P63/mmc Tm(10-10) on I4/mmm Sr3Ti2O7(001) by r²SCAN+rVV10 (remark: this method failed a lab check: work of separation) -> W$_{sep}$ 1.40 J m⁻²
lithium cobalt oxide (10$\bar{1}$4) [R$\bar{3}$m] grown on CZTS(100) [I$\bar{4}$] by r²SCAN+rVV10 -> W$_{sep}$ 0.435 J m⁻², shortest nearest-neighbour distance across the interface 2.22 Å, interface dipole potential step ΔV -0.469 eV
potassium tetrachloroplatinate (201) [P4/mmm] grown on cesium sulfide (101) [Pnma] by r²SCAN+rVV10 -> W$_{sep}$ 0.312 J m⁻², shortest nearest-neighbour distance across the interface 2.92 Å, interface dipole potential step ΔV 1.14 eV
RbLuS$_{2}$(0001) [R$\bar{3}$m] grown on calcium sulfide (100) [Fm$\bar{3}$m] by r²SCAN+rVV10 -> W$_{sep}$ 0.163 J m⁻², shortest nearest-neighbour distance across the interface 3.55 Å, interface dipole potential step ΔV -0.648 eV
Cs$_{2}$HgO$_{2}$(001) [I4/mmm] grown on barium hydride chloride (001) [P4/nmm] by r²SCAN+rVV10 -> W$_{sep}$ 0.197 J m⁻², shortest nearest-neighbour distance across the interface 3.41 Å, interface dipole potential step ΔV -0.912 eV
YbPd(110) [Pm$\bar{3}$m] grown on tungsten carbide (10$\bar{1}$0) [P$\bar{6}$m2] by r²SCAN+rVV10 -> W$_{sep}$ 3.16 J m⁻², shortest nearest-neighbour distance across the interface 2.06 Å, ΔΦ (YbPd relative to WC) -2.19 eV
Fm-3m SrO(100) on P4/nmm LaOCl(001) by r²SCAN+rVV10 -> W$_{sep}$ 0.274 J m⁻², shortest nearest-neighbour distance across the interface 3.23 Å, interface dipole potential step ΔV -0.137 eV
R-3m Pt2Te3(0001) on Pm-3m CoAl(111), fit 3 by r²SCAN+rVV10 -> W$_{sep}$ 1.90 J m⁻², shortest nearest-neighbour distance across the interface 2.36 Å, ΔΦ (Pt$_{2}$Te$_{3}$ relative to CoAl) 0.159 eV
RbHoO$_{2}$(10$\bar{1}$4) [R$\bar{3}$m] grown on copper gallium sulfide (110) [I$\bar{4}$2d] by r²SCAN+rVV10 -> W$_{sep}$ 0.750 J m⁻², shortest nearest-neighbour distance across the interface 1.83 Å, interface dipole potential step ΔV -2.24 eV
R-3m Bi(0001) on I4/mmm Gd2BiO2(001), fit 4 by r²SCAN+rVV10 -> W$_{sep}$ 1.72 J m⁻², shortest nearest-neighbour distance across the interface 3.20 Å, ΔΦ (Bi relative to Gd$_{2}$BiO$_{2}$) 0.247 eV
Fm-3m NdS(100) on I-42m Cu2WS4(001) by r²SCAN+rVV10 (remark: this method failed a lab check: work of separation) -> W$_{sep}$ 0.636 J m⁻²
dititanium oxide (01$\bar{1}$1) [P$\bar{3}$m1] grown on copper(111) [Fm$\bar{3}$m], fit 4 by r²SCAN+rVV10 -> W$_{sep}$ 2.99 J m⁻², shortest nearest-neighbour distance across the interface 2.55 Å, ΔΦ (Ti$_{2}$O relative to Cu) -1.32 eV
iridium(110) [Fm$\bar{3}$m] grown on lanthanum zirconate (110) [Fd$\bar{3}$m] by r²SCAN+rVV10 (remark: this method failed a lab check: work of separation) -> W$_{sep}$ 1.52 J m⁻²
Mn$_{2}$Au(110) [I4/mmm] grown on indium monoselenide (0001) [P6$_{3}$/mmc] by r²SCAN+rVV10 (remark: this method failed a lab check: work of separation) -> W$_{sep}$ 0.467 J m⁻²
nickel germanide (001) [Pnma] grown on boron nitride (0001) [P6$_{3}$/mmc] by r²SCAN+rVV10 (remark: this method failed a lab check: work of separation) -> W$_{sep}$ 0.347 J m⁻²
ruthenium(0001) on zinc gallate (001) (spinel structure) by r²SCAN+rVV10 (remark: this method failed a lab check: a work of adhesion's change between two substrates) -> W$_{sep}$ 1.54 J m⁻², adhesion energy W$_{ad}$ (capped at twice the metal's surface energy) 1.54 J m⁻², wetting angle 122 deg